Calculated properties

* bare RuAl(110), surface Ru atom (bonded to 6 Al and 4 Ru, and to F of the adsorbate; level with the adsorbate-free surface's top heavy atom) beside reacted XeF2 (split into Xe (on Ru), F (on Al) and F (on Al and Ru)), coverage 1.00 per nm²: RPBE ΔSCF on r2SCAN+rVV10 geometries (remark: its lab check passed, but had no case like this; other products may be lower) Ru 3d5/2 chemical shift referenced to the substrate's own Ru 3d5/2 line -0.15 eV